[PBEsol] Pb4Ga2NbVO12 (I4/mmm): mean atomic volume = 12.0 Å3/atom
[rVV10] PbBr2 (P63mc), two-dimensional structure, 1 layer: conduction-band effective mass = 0.32 m0
[r²SCAN] fluorite-type PtGa2, neutral Pt self-interstitial, 24-atom cell, Pt-rich (remark: doubtful): defect formation enthalpy ΔH_f = -0.28 eV
[PBEsol] (11-20)-oriented LiBiO3 surface (R-3c), 5.4 Å film: EA = 6.45 eV
[PBEsol] InGaAlN3 (P3m1), neutral missing N atom (next to 1 Ga and 3 In), 36-atom cell: average outward displacement of the defect's nearest neighbors = -0.086 angstrom, greatest distance moved by any host atom = 0.164 angstrom
[PBE+rVV10L] Bi2Te3 (R-3m), two-dimensional structure, 3 layers: cleavage energy E_cl = 0.31 J/m2
[HSE06+D3(BJ)] Al3InSb2As2 (Cmm2) (remark: doubtful: it includes the strain energy of another functional's geometry): mixing enthalpy with respect to P-43m Al3InSb4 and P-43m Al3InAs4 = 32.00 meV per atom
[SevenNet-l3i5 (machine-learned potential)] MgInAlO4 (R3m): c44 = 64.11 GPa, polycrystalline Poisson's ratio ν (Hill average) = 0.321, longitudinal wave speed c_L in a polycrystal = 7.016 km s⁻¹, v_t (polycrystal) = 3.604 km s⁻¹, θ_D^el = 531.8 K
[LDA] Ga2TeSe (P-3m1), two-dimensional structure, 1 layer (remark: doubtful: it includes the strain energy of another functional's geometry): formation energy per atom = -0.38 eV per atom
[PBE] K2La2ZrSn3O12 (I4mm): conduction-band effective mass = 0.38 m0
[PBEsol] (100)-oriented anti-Ruddlesden-Popper Ca4P2O surface, 4.5 Å film: surface energy = 0.75 J/m2
[LDA] β-Ga2O3 (C2/m), (001) surface, 22.6 Å film: computed minimum vertical band gap = 1.077 eV [experiment: bulk Ga2O3 (β, C2/m): smallest direct gap = 4.9 eV (ARPES)]
[MACE-MPA-0 (machine-learned potential)] InGa2P2Sb (I-4m2): mean atomic volume = 25.7 Å3/atom
[r²SCAN] Co2PdNi (Pmmm), (110) surface, 6.2 Å film: N(E) within ~0.2 eV of E_F = 0.821 states/eV per atom, spin polarization around the Fermi energy = -69.18 %, largest local magnetic moment (spin contribution) = 2.062 μB
[r²SCAN] Gd2O2Se (P-3m1), (10-11) surface, 12.0 Å film: net magnetic moment μ = 2.80 μ_B/atom
[PBE+D3(BJ)] 2H-PbI2 (P-3m1), two-dimensional structure, 1 layer: ionization energy = 6.31 eV